formula  system  method  remark  log₁₀(k_TST/s⁻¹) per bond (80 °C, [etchant] = 1 M)
aqueous GeH(SiH3)2-SiH3 + OH⁻ reaction (Ge–Si cleavage, SiGe cluster model)  explicit solvation by 3 extra waters, 1 molar etchant, direct channel, not via an adduct  r2SCAN-D4/SMD//B3LYP-D4  this method missed its lab check; the change with temperature is unreliable; ωB97M-V's barriers for Ge and SiGe are far above those from measured etch rates  -8.0